We ran r²SCAN with HSE06 band edges on WN on an α-Ga2O3(0001) substrate (remark: this method failed its lab check) and found that its electron Schottky barrier is 1.24 eV and its hole Schottky barrier is 3.38 eV.